First-principles data

Task: estimate the r2SCAN meta-GGA result for a NiAs-type nickel bismuthide(0001) slab (a half layer of Ni termination above Bi).
Answer: surface relaxation Δz of the outer Ni atoms (relative to the slab center, outward positive) -0.39 Å

Q: What does r2SCAN meta-GGA give for a BiRhGeO₆(101̄0) slab [#163] (a half layer of Bi₂O₄ termination above RhGe)?
A: The surface relaxation Δz of the outer Bi atoms (relative to the slab center, outward positive) is -0.11 Å.

Task: estimate the r2SCAN meta-GGA result for a Ba₂SrMoO₆(311̄) slab [#12] (O termination above O and O).
Answer: surface relaxation Δz of the outer O atoms (relative to the slab center, outward positive) -0.41 Å

Q: What does r2SCAN meta-GGA give for a Mn₅Si₂(110) slab [#92] (Mn₈Si₂ termination above Mn)?
A: The surface relaxation Δz of the outer Si atoms (relative to the slab center, outward positive) is 0.06 Å.

Task: estimate the r2SCAN+U result for a Fe₇(PO₄)₆(011̄) slab [#2] (O (out of FeO) termination above a half layer of O, Fe (out of FeO) and PO₂).
Answer: surface relaxation Δz of the outer O atoms (relative to the slab center, outward positive) -0.07 Å

Task: estimate the r2SCAN meta-GGA result for the (10-10) surface of CuIn [P6/mmm] (ending in half a plane of CuIn over In).
Answer: surface relaxation Δz of the outer In atoms (relative to the slab center, outward positive) 0.08 Å and surface relaxation Δz of the outer Cu atoms (relative to the slab center, outward positive) -0.28 Å

Task: estimate the r2SCAN meta-GGA result for a Sr₅Si₂N₆(110) slab [#15] (N termination above Sr).
Answer: surface relaxation Δz of the outer N atoms (relative to the slab center, outward positive) -0.33 Å

Q: What does r2SCAN+rVV10 give for the (11-1) surface of Rb2GeS3 [C2/m] (ending in Rb over S)?
A: The surface relaxation Δz of the outer Rb atoms (relative to the slab center, outward positive) is -0.23 Å.

Task: estimate the r2SCAN meta-GGA result for a SrTi(PO₄)₂(001) slab [#12] (a half layer of Sr termination above O).
Answer: surface relaxation Δz of the outer Sr atoms (relative to the slab center, outward positive) -0.34 Å

Q: What does r2SCAN meta-GGA give for the (10-1) surface of Sr2CaReO6 [P21/c] (ending in O over O and O)?
A: The surface relaxation Δz of the outer O atoms (relative to the slab center, outward positive) is -0.33 Å.

Task: estimate the r2SCAN meta-GGA result for a Rb₂PdH₄(100) slab [#136] (H termination above Rb₂PdH₂).
Answer: surface relaxation Δz of the outer H atoms (relative to the slab center, outward positive) -0.17 Å

Q: What does r2SCAN meta-GGA give for the (11-20) surface of AuAlS2 [P63/mmc] (ending in AuAlS2 over AuAlS2)?
A: The surface relaxation Δz of the outer Au atoms (relative to the slab center, outward positive) is -0.15 Å, the surface relaxation Δz of the outer S atoms (relative to the slab center, outward positive) is 0.15 Å and the surface relaxation Δz of the outer Al atoms (relative to the slab center, outward positive) is -0.37 Å.